Computed values

| Crystal | Symmetry | Functional | Remark | Result |
|---|---|---|---|---|
| Rb3AcNp2O9 | P-3m1 | r2SCAN+U | - | V/N 17.3 Å3/atom |
| Pd₂Te₃ | #166 | r2SCAN+rVV10 | - | computed band gap 0.00 eV |
| GdI₂Cl | #12 | r2SCAN+rVV10 | - | computed smallest valence-to-conduction band separation at the same k-point 2.56 eV; computed Eg (with SOC) 2.25 eV |
| Ir2ZrGa | I4/mmm | DFT-r2SCAN | - | unscreened Drude plasma energy 5.49 eV; minimum unscreened plasma energy over polarizations 2.43 eV; lowest plasmon energy 15.33 eV; solar absorptance at zero transmittance 44 %; T_lum (film thickness 10 nm) 21 %; energy width ΔE of the hyperbolic window 1.29 eV |
| NaC₆O₂Br₄ | #14 | r2SCAN+rVV10 | - | n(C 2p) per atom summed over filled states 2.4; C 2p-band center vs. VBM (occupied states) -6.06 eV; n(O 2p) per atom summed over filled states 4.7; O 2p-band center vs. VBM (occupied states) -4.16 eV; n(Br 4p) per atom summed over filled states 4.9; Br 4p-band center vs. VBM (occupied states) -3.36 eV |
| MnRh₂Pt | #123 | DFT-r2SCAN | - | Mn–Rh nearest-neighbor distance 2.71 angstrom; Rh–Pt nearest-neighbor distance 2.71 angstrom |
| sillenite Bi₂₅FeO₄₀ | #195 | r2SCAN+U | - | iron electric field gradient (Vzz) 0.00 ×10²¹ V/m² |
| CrV₃Sb₂(PO₄)₆ | #1 | r2SCAN+U | - | average Bader volume per Cr atom 7.7 Å³; average Bader volume per V atom 7.9 Å³; average Bader volume per Sb atom 19.9 Å³; average Bader volume per P atom 2.9 Å³; average Bader volume per O atom 15.5 Å³ |
| Sc₂MgGa | #225 | DFT-r2SCAN | - | V/N 20.2 Å3/atom |
| Rb₂ScPuTe₄ | #10 | r2SCAN+rVV10 | - | conduction-band density-of-states effective mass 12 mₑ; NC (300 K) 1.1e+21 cm⁻³; energy separation to the next conduction band of the same spin 0.00 eV; hole effective mass 0.70 mₑ; hole density-of-states effective mass 0.95 mₑ; effective density of states for holes at T = 300 K 2.3e+19 cm⁻³ |
| CaIn₄Bi₂ | #14 | r2SCAN+rVV10 | - | average Bader volume per Ca atom 15.9 Å³; average Bader volume per In atom 29.3 Å³; average Bader volume per Bi atom 37.2 Å³ |
| Tl(NH₃)₂Br | #15 | r2SCAN+rVV10 shifted to the HSE06 gap | - | refractive index extrapolated to infinite wavelength 1.83; high-frequency relative permittivity 3.37; real part of the complex refractive index at 589 nm 1.89; Δn (long-wavelength limit) 0.063; birefringence value (Δn) at λ = 589 nm 0.078; Abbe value 20 |
| GaNb₄Te₈ | #160 | r2SCAN+rVV10 | - | computed smallest valence-to-conduction band separation at the same k-point 0.39 eV; computed Eg (with SOC) 0.23 eV |
| Sc₂Pt₂GaGe₃ | #8 | DFT-r2SCAN | - | imaginary dielectric function ε2 (interband only) at 0.5 eV 38; imaginary dielectric function ε2 (interband only) at 0.75 eV 34; imaginary dielectric function ε2 (interband only) at 1 eV 38; imaginary dielectric function ε2 (interband only) at 1.25 eV 25; imaginary dielectric function ε2 (interband only) at 1.5 eV 23; imaginary dielectric function ε2 (interband only) at 2 eV 22 |
| C₁₆H₁₄N₂O | #2 | r2SCAN+rVV10 | - | me* (22° from [11̄0]) 2.5 mₑ; me* (6° from [011̄]) 4.8 mₑ; me* (13° from [111]) 12 mₑ |
| C₁₈H₁₂N₆ | #2 | r2SCAN+rVV10 | - | mean Bader effective charge QB of C 0.37 e; mean Bader effective charge QB of H 0.08 e; mean Bader effective charge QB of N -1.27 e |
| Fe₃Co | #71 | DFT-r2SCAN | - | formation energy from the elements -0.13 eV atom⁻¹ |
| Sr₃Au₂Al₄ | #12 | DFT-r2SCAN | - | energy width ΔE of the hyperbolic window 0.00 eV; mean imaginary part of the interband dielectric function from 800 to 2500 nm 32 |
| Ni₂IrZn | #25 | DFT-r2SCAN | metallic, and in good metals electrons carry most of the heat | bulk/shear modulus ratio 2.88; compressional wave velocity 5.12 km/s; transverse elastic wave velocity vt 2.49 km/s; average acoustic velocity 2.80 km/s; Debye temp. 363 K; κL,min 1.1 W/m·K |
| CaY₃Bi₄ | #13 | r2SCAN+rVV10 | - | formation energy from the elements -1.06 eV atom⁻¹ |
| Ca3Ce2TiAs6 | C2/m | DFT-r2SCAN | - | Ti–As nearest-neighbor distance 2.70 angstrom; Ce–As nearest-neighbor distance 2.89 angstrom; Ca–As nearest-neighbor distance 2.96 angstrom |
| YRu₂RhB₂ | #65 | DFT-r2SCAN | - | V/N 13.1 Å3/atom |
| weberite-type Nd₃NbO₇ | #62 | DFT-r2SCAN | - | Nb–O nearest-neighbor distance 1.92 angstrom; Nd–O nearest-neighbor distance 2.33 angstrom |
| L12 TiPd₃ | #221 | DFT-r2SCAN | - | n(Ti 3d) per atom summed over filled states 2.7; EF-referenced center of mass of the occupied Ti 3d partial DOS -3.12 eV; n(Pd 4d) per atom summed over filled states 9.3; EF-referenced center of mass of the occupied Pd 4d partial DOS -3.84 eV |
| Nb₂MnSi₂ | #12 | DFT-r2SCAN | metallic, and in good metals electrons carry most of the heat | bulk/shear modulus ratio 1.66; compressional wave velocity 7.00 km/s; transverse elastic wave velocity vt 4.05 km/s; average acoustic velocity 4.49 km/s; Debye temp. 546 K; κL,min 1.4 W/m·K |
| Fe₂Rh₃Ir₅ | #12 | DFT-r2SCAN | - | N(EF) 0.82 per eV per atom |
| Rb2CeMnO4 | P2/m | r2SCAN+U shifted to the HSE06 gap | - | refractive index n for 589 nm light polarised at 32° to the c axis 1.87; nb(589 nm) 1.99; refractive index for 589 nm light polarised at an angle of 15° to the a-axis 2.08 |
| YNi₂Zn₁₀ | #63 | DFT-r2SCAN | - | n(Y 4d) per atom summed over filled states 2.9; EF-referenced center of mass of the occupied Y 4d partial DOS -2.31 eV; n(Ni 3d) per atom summed over filled states 9.1; EF-referenced center of mass of the occupied Ni 3d partial DOS -1.80 eV; n(Zn 3d) per atom summed over filled states 10; EF-referenced center of mass of the occupied Zn 3d partial DOS -7.60 eV |
| ScPt₃Al₂ | #194 | DFT-r2SCAN | - | Sc 3d projected DOS at the Fermi level (states/eV per Sc atom) 0.44; Pt 5d projected DOS at the Fermi level (states/eV per Pt atom) 0.11; Al 3p projected DOS at the Fermi level (states/eV per Al atom) 0.18 |
| Ni(NH₃)₂Br₂ | #12 | r2SCAN+U+rVV10 | - | unsigned quadrupole coupling constant (QCC) of N 2.49 MHz; highest N NQR frequency 1.90 MHz; bromine electric field gradient (Vzz) -14.0 ×10²¹ V/m²; η of the EFG at Br 0.26; unsigned quadrupole coupling constant (QCC) of Br 104 MHz; highest Br NQR frequency 52.7 MHz |
| Rb3MnSc3S8 | R-3m | DFT-HSE06 | - | computed band gap 1.09 eV |
| TiNb2Ge6 | C222 | DFT-r2SCAN | - | computed band gap 0.00 eV |